Calculated properties

Formula & Symmetry & System & Functional & Remark & Result & observed \\
\hline
the gas-phase ligand exchange RhH(CO)4 + Al(CH3)3 → Rh(CH3)(CO)4 + AlH(CH3)2 & - & - & r²SCAN-D4//ωB97X-D3(BJ) & not checked against measurements & heat of reaction ΔH at 298 K 73.7 kJ/mol & - \\
gaseous i-C3F7I & - & name: heptafluoro-2-iodopropane & ωB97X-D3(BJ) & - & partial charge per F atom (Hirshfeld) -0.06 e; lowest Hirshfeld (stockholder) charge at any one carbon centre -0.02 e; highest q$_{Hirshfeld}$ among the C atoms 0.19 e; Hirshfeld atomic charge of I 0.08 e & - \\
amorphous SiO$_2$ with an orthorhombic Hf$_{0.5}$Zr$_{0.5}$O$_2$(100) overlayer & - & O atom (bonded to 3 Si at 1.75 to 1.82 Å; 4.5 Å from the defect's centre; 5.1 Å into the amorphous SiO2 from the interface) at an O vacancy (charge +2; 3.3 Å into the amorphous SiO2 from the interface) in a stack & PBEsol ΔSCF on HSE06 geometries & atoms' shifts narrowly missed their lab check; one small model of the interface; the alloy is an ordered stand-in; includes this model's interface dipole & core-level O 1s binding-energy shift (relative to the mean line inside the orthorhombic Hf0.5Zr0.5O2 without the defect) 4.81 eV; initial-state part of the O 1s shift (relative to the mean line inside the orthorhombic Hf0.5Zr0.5O2 without the defect) 3.43 eV; final-state part of the O 1s CLS vs. the mean line in the interior of defect-free o-Hf$_{0.5}$Zr$_{0.5}$O$_2$ 1.38 eV & - \\
lone magnesium atom on a free-standing one-layer 1H-TaS$_2$ membrane with one missing S atom in the top face & - & - & RPBE on rev-vdW-DF2 geometries & the same calculation in r2SCAN+rVV10 missed its lab check & E$_{sheet}$ + E$_{free}$ atom − E$_{sheet}$+atom at the most stable site 1.66 eV; relative energy of the permeation transition state (reference: isolated atom) 0.95 eV; energy change from an adatom on the pristine sheet to the most stable site 0.39 eV; energy of the penetration transition state referenced to the adatom on the pristine sheet 3.00 eV & - \\
polar orthorhombic (Pca21) ZrO2 with Ca on 3.12% of the cation sites and Nb on 6.25% of the cation sites & - & stress-free, one quasi-random Zr29Nb2CaO64 cell, single domain, axis 1 the long one and 3 along the polarization as counted from fluorite & r²SCAN+rVV10 & - & frozen-ion piezoelectric stress coefficient e33 0.66 C/m2; e33 (internal-strain contribution) -2.30 C/m2; C33 (clamped-ion) 420 GPa & - \\
[SnCl(OH)$_3$(H$_2$O)$_2$](aq) + H⁺(aq) + Cl⁻(aq) = [SnCl$_2$(OH)$_2$(H$_2$O)$_2$](aq) + H$_2$O & - & - & ωB97M-V/SMD//B3LYP-D4 with no outer waters and a literature proton hydration energy & not checked against measurements, and ωB97M-V/SMD's mean absolute error on binding constants is 8.1 log units & decadic logarithm of K$_{eq}$ at 25 °C 7.1; standard Gibbs free energy of reaction at 25 °C -40.8 kJ/mol & - \\
monoclinic HfO2 & P21/c & As on O's site, on the O site with 4 Hf neighbours at a mean 2.20 Å, net spin 0 μB at charge +3 and 1 μB at charge +2, in a metastable form at charge +2 & r²SCAN + one-dimensional multiphonon theory with HSE06 coupling & it has rearranged away from the named sites; one charge is never the lowest (negative U); from an extrapolated curve; near or past the s-wave limit, so it only shows fast capture; such values missed their lab check badly, and real capture can be far faster & direct non-radiative multiphonon capture cross-section for electrons at 300 K, defect initially in charge state +3 1.7e-13 cm² & - \\
amorphous HfO2 on amorphous InGaZnO4 & - & O atom (bonded to 2 Ga at 1.84 to 1.88 Å and 1 In at 2.07 Å; 4.5 Å from the defect's centre; 4.3 Å into the amorphous InGaZnO4 from the interface) at an O vacancy (charge +2; 6.5 Å into the amorphous InGaZnO4 from the interface) in a stack & PBEsol ΔSCF on HSE06 geometries & atoms' shifts narrowly missed their lab check; one small model of the interface & E$_B$(O 1s, with defect) − E$_B$(O 1s, same atom without defect) 0.43 eV; O 1s chemical shift due to initial-state effects, relative to the same atom in the defect-free system 0.12 eV; O 1s ΔBE, final-state part (with defect minus without, same atom) 0.31 eV & - \\
Mo$_3$Al & Pm-3n, #223 & neutral Al vacancy, referenced to elemental Al & r²SCAN+rVV10 on rescaled r²SCAN geometries & not checked against measurements & formation enthalpy 3.9 eV & - \\
amorphous Al$_2$O$_3$ surface with an OH density of 7.2 nm⁻² & - & reaction [C4H10O3Si]H* + MoO2Cl2 → [C4H10O3Si]MoO2Cl* + HCl at a full inhibitor layer of butyltrihydroxysilane (bound by Si(nBu)(OH)3 + OH* → SiC4H11O3* + H2O; 3.6 per nm²), less one molecule per cell,, 1.11 nm² of surface per supercell & rev-vdW-DF2//r²SCAN+rVV10 & not checked against measurements; one patch of a glass that a learned potential made; the reference layer relaxed to a lower form; the separated products may be too high; the slab has a lower form & overall reaction energy, separated reactants to separated products 0.19 eV & - \\
Al6Re & Cmcm & - & r²SCAN + Boltzmann transport & this method missed its lab check & phonon-limited electrical resistivity along a at 295 K 80.3 μΩ cm; ρ$_b$(295 K), phonon-limited 39.3 μΩ cm; electron-phonon resistivity at 295 K along [001] 43.3 μΩ cm; ρ$_{ph}$,avg at 295 K (average over directions) 49.2 μΩ cm & - \\
gas-phase reaction W(CO)5(N2) → W(CO)5 + N2 & - & - & a collision-limit estimate on ωB97M-V//PBE0-D3(BJ) & not checked against measurements & upper-limit estimate of log10(k$_∞$ / s⁻¹) at T = 200 °C 7.4; upper-limit estimate of log10(k$_∞$ / s⁻¹) at T = 300 °C 9.2; upper-limit estimate of log10(k$_∞$ / s⁻¹) at T = 400 °C 10.4 & - \\
bare Rh(111) & - & reaction BuSH → SBu* + H* (by S-H scission; BuSH = butanethiol), 0.99 nm² cell & rev-vdW-DF2//r²SCAN+rVV10 & r2SCAN+rVV10 missed its lab check on barriers; its electronic state is in doubt; r2SCAN+rVV10's magnetism here may be an artefact & reaction barrier from the adsorbed state 0.17 eV; E$_{TS}$ − E(separated reactants) -1.48 eV & - \\
F-43m 3C-SiC with 0.926% Bi occupancy of the C site (4.5×10²⁰ cm⁻³) & - & neutral dopants on a regular lattice, r2SCAN cell of the dopant-free crystal, SOC off & DFT (r2SCAN) & not checked against measurements; the valence band edge is ill-defined & theoretical average position of the impurity-derived gap band with respect to the valence band top 0.19 eV; theoretical E$_{bottom}$(in-gap impurity band) − E$_V$ 0.10 eV; theoretical E$_{top}$ − E$_{VBM}$ for the impurity band in the gap 0.29 eV; fractional occupation of the impurity band in the band gap 100 %; Bi contribution to the impurity band in the band gap 24 %; percentage of the dopant-induced band in the gap residing on the atoms next to bismuth 12 % & - \\
TiBr$_4$/Si(100) adsorption system, bare p(2×2) substrate with buckled dimers & - & undissociated, 0.85 molecules/nm² & r²SCAN+rVV10 & partly dissociated, with a bond stretched by over 18%; the gap nearly closes, so it's sensitive to the cell and method; at best metastable, as a reacted form is lower in r2SCAN+rVV10; some Bader basins are ill defined & net QTAIM charge of the adsorbate -0.97 e & - \\
a-Al$_3$O$_3$N & - & reaction Al-O + H2O → Al-OH + H-O of one molecule with one Al-O bond, one 1.85 Å Al-O bond singled out for a low TS, attacked Al center bearing 4 O and 1 N, outgoing O attached to 3 Al with its other bonds 132° and 139° from the one that breaks & r²SCAN on r²SCAN+rVV10 geometries & barely checked against measurements; a learned potential made the glass; other bonds change too; probably about 0.2 eV too low, to judge by coupled cluster on molecules; the search is unsure in glasses with a metal; includes the molecule's move from another atom, where it may react more easily; a higher saddle may lie on the way & activation energy E$_a$ from the lowest-energy pre-reaction state at the bond 0.17 eV & - \\
amorphous In-Ga-Zn oxide (In:Ga:Zn = 5:1:3) & - & In atom (neighbours O at 2.01, 2.11, 2.15, 2.20 and 2.28 Å; nearest metal In at 3.30 Å; 4.87 Å from the defect) at an O vacancy (charge +1; the missing O was bonded to 2 In, 1 Ga and 1 Zn; nearest metals In at 2.1 Å, Zn at 2.3 Å, In at 2.6 Å, In at 3.2 Å and Ga at 3.2 Å) & LAK on r²SCAN geometries & not checked against measurements; a learned potential made the glass; it may ionize in a larger cell; the isotropic part lacks core polarization; this form is never the stable one in HSE06 & A$_{iso}$(¹¹⁵In) 83.0 MHz; ¹¹⁵In hyperfine interaction along the principal axis of weakest coupling 81.0 MHz; ¹¹⁵In hyperfine coupling tensor principal component (intermediate in magnitude) 81.0 MHz; A$_{max}$(¹¹⁵In) (hyperfine principal value of largest magnitude) 88.0 MHz & - \\
HCN adsorbate on the mixed molybdenum/nitrogen termination of beta-Mo$_2$N(001) & - & - & optB88-vdW//rev-vdW-DF2 & the same calculation in rev-vdW-DF2 missed its lab check & ΔE$_{ads}$ (negative for stable adsorption) -2.30 eV; E$_{form}$ (ref. CH$_4$(g), NH$_3$(g), H$_2$(g)) 0.80 eV & - \\
Al in place of one Ru atom 4.3 Å below the Al-terminated RuAl(100) surface & - & - & RPBE on rescaled rev-vdW-DF2 geometries & the same calculation in rev-vdW-DF2 missed its lab check on pure metals & Al-for-Ru substitution energy vs. solid aluminum and ruthenium 0.17 eV & - \\
scission of a ring bond in cyclo[CCCH(O)CHCHCH]*, yielding CCHCHCHCH(C)O*, on Ru(10-15) & - & - & RPBE//rev-vdW-DF2 & not checked against measurements & energy change of the surface reaction, each species adsorbed on its own -0.52 eV & - \\
C$_2$H$_6$_ad → C$_2$H$_5$_ad + H_ad on RhSi(011) (MnP-type, Si-terminated, axes b < a < c) & - & - & harmonic transition-state theory on rev-vdW-DF2 & this method missed its lab check on barriers & lg(k$_{fwd}$/s⁻¹) at 200 °C 0.7; lg(k$_{fwd}$/s⁻¹) at 300 °C 2.6; lg(k$_{fwd}$/s⁻¹) at 400 °C 3.9; lg(k$_{rev}$/s⁻¹) at 300 °C, site-normalised, unit coverages 1.1; log10 of the probability of reaction per surface impingement from the gas at 300 °C -9.3 & - \\
gas-phase dissociative electron attachment e⁻ + BH2(tBu) → BH2⁻ + tBu & - & - & PBE0-D3(BJ)//ωB97X-D3(BJ) & not checked against measurements; a ground state's spin is unsure & 0 K thermochemical limit for the reaction 3.48 eV & - \\
interstitial molecular O$_2$ in amorphous InGaZnO$_4$ & - & charge -2, as a peroxide ion, with O bonded to Ga at 1.97 Å, Zn at 2.09 Å, Zn at 2.25 Å, and O bonded to In at 2.22 Å, In at 2.27 Å, Zn at 2.37 Å & DFT (r2SCAN) & a learned potential made the glass & r(O–O) 1.476 Å; maximum harmonic wavenumber ν̃_max of the defect atoms, host held fixed 879 cm-1; mean Bader charge on those oxygen atoms -0.72 e & - \\
TiAl3-type NbGa$_3$ & - & - & RPBE & - & lattice parameter along the a axis 3.856 Å; unit cell dimension c 8.867 Å & a = 3.78, c = 8.71 Å (D022) \\